DFT results

Formula; Symmetry; Method; Remark; Highest optical phonon frequency at Γ [cm-1]
rhombohedral SrSiF; R-3m, no. 166; SevenNet-l3i5 (machine-learned potential); without LO-TO splitting; 297
orthorhombic V2FeGa; Ama2, no. 40; MACE-MPA-0 (machine-learned potential); without LO-TO splitting; 229